DFT results

Within r²SCAN+rVV10, the reaction AlCl3(DME)* + 3 H* (on O) → Al vacancy holding 3 H + AlCl3(DME)(g) (DME = 1,2-dimethoxyethane) at a top Al atom (originally bonded to 3 O) on unmodified α-Al2O3(0001) surface (1.37 nm² cell) (remark: not checked against measurements; a state may be metastable) is found to have a desorption energy of the etch product of 3.60 eV. Within DFT (PBEsol), the band of the C-C stretch of CH3 bonded to C (mixed with the rock of CH3 bonded to C; the higher in wavenumber of 2 such; 3 modes per cell) at the reacting site after the step O-H* + Hf(OiPr)4 → O-Hf(OiPr)3* + iPrOH on alpha-cristobalite SiO2 (101) surface carrying 4.9 × 10¹⁴ single silanols/cm² (1.6 nm² cell) (remark: another conformer than in r2SCAN+rVV10; the product may have lower forms) is found to have a mean length of the stretching bonds of 1.518 Å.